Compound & Symmetry & Case & observed & Functional & Result \\
\hline
cubic strontium hydride fluoride (SrHF) & F-43m & biaxially strained by -0.75% in the (001) plane & - & DFT-PBEsol & mass density 3.755 g/cm³; mean nearest-neighbour distance 2.491 Å; distance from strontium to the closest atom in its first coordination shell 2.491 Å; longest Sr–X distance (X = first-shell neighbor) 2.491 Å; lattice strain Δd/d$_0$ of the (001) planes 0.525 % \\
Ga3P2As & Imm2 & - & - & DFT (LDA) & mass density 4.694 g/cm³; mean nearest-neighbour distance 2.349 Å; a-axis lattice constant 3.867 Å; b lattice parameter 11.59 Å; lattice parameter c 5.461 Å; mean distance between the gallium site and the 4 closest atoms 2.367 Å \\
monoclinic GaNbS$_2$Se$_2$ & Pm & - & - & PBE+D3(BJ) & mass density 4.943 g/cm³; mean nearest-neighbour distance 2.429 Å; a-axis lattice constant 5.781 Å; b lattice parameter 3.474 Å; lattice parameter c 6.449 Å; lattice angle β of the conventional cell 93.80 deg \\
BaCrSb2 & I4/mmm & - & - & DFT-PBEsol & mass density 6.286 g/cm³; mean nearest-neighbour distance 2.983 Å; a-axis lattice constant 4.313 Å; lattice parameter c 24.59 Å; mean distance between the chromium site and the 4 closest atoms 2.700 Å \\
cubic cesium trifluorostannate (CsSnF$_3$) & Pm-3m & - & - & DFT-PBEsol & mass density 4.889 g/cm³; mean nearest-neighbour distance 2.553 Å; a-axis lattice constant 4.715 Å; mean distance between the tin site and the 6 closest atoms 2.357 Å \\
trigonal SiZrCrN$_3$ & P3m1 & - & - & DFT-PBE & mass density 6.123 g/cm³; mean nearest-neighbour distance 2.014 Å; a-axis lattice constant 2.920 Å; lattice parameter c 7.837 Å; mean distance between the silicon site and the 6 closest atoms 1.966 Å \\
rhombohedral InGaO$_3$ & R3m & - & - & DFT-PBEsol & mass density 6.668 g/cm³; mean nearest-neighbour distance 1.991 Å; a-axis lattice constant 3.317 Å; lattice parameter c 18.23 Å; mean distance between the gallium site and the 5 closest atoms 1.938 Å \\
rhombohedral ScBiO$_3$ & R32 & - & - & DFT-PBEsol & mass density 7.227 g/cm³; mean nearest-neighbour distance 2.163 Å; a-axis lattice constant 5.709 Å; lattice parameter c 14.74 Å; mean distance between the bismuth site and the 6 closest atoms 2.386 Å \\
rhombohedral silver hydrogen fluoride (AgHF$_2$) & R-3m & under 8 GPa pressure & - & DFT-PBEsol & mass density 5.920 g/cm³; mean nearest-neighbour distance 1.443 Å; distance from fluorine to the closest atom in its first coordination shell 1.129 Å; longest F–X distance (X = first-shell neighbor) 1.129 Å; relative change in volume ΔV/V$_0$ -26.03 % \\
TaNbCrC3 & Imm2 & - & - & DFT-PBEsol & mass density 9.709 g/cm³; mean nearest-neighbour distance 2.143 Å; a-axis lattice constant 3.094 Å; b lattice parameter 4.371 Å; lattice parameter c 9.155 Å; mean distance between the chromium site and the 6 closest atoms 2.148 Å \\
Na4SbNbAs4 & I222 & - & - & DFT-PBE & mass density 3.467 g/cm³; mean nearest-neighbour distance 2.715 Å; a-axis lattice constant 6.759 Å; b lattice parameter 7.133 Å; lattice parameter c 12.05 Å; mean distance between the niobium site and the 4 closest atoms 2.485 Å \\
wurtzite cadmium(II) selenide & P6$_3$mc & - & density = 5.66 g/cm³ (cadmoselite, wurtzite type, X-ray density), a = 6.05 Å & DFT-PBEsol & mass density 5.611 g/cm³; mean nearest-neighbour distance 2.638 Å; a-axis lattice constant 4.312 Å; lattice parameter c 7.036 Å; mean distance between the selenium site and the 4 closest atoms 2.640 Å \\